First-principles data

compound	space group	method	volume [Å³/atom]
BaTaCu2As3	P2221	r²SCAN	22.4